Computed values

Q: What does DFT (PBEsol) give for the (100) surface of Sr2CoPtO6 in I4/m (7.9 Å film)?
A: The mean density of states in a window of roughly ±0.2 eV centred on EF is 0.591 states/eV per atom, the electron spin polarization in an energy window around EF is -36.22 % and the largest local spin magnetic moment μ_spin is 1.944 Bohr magnetons.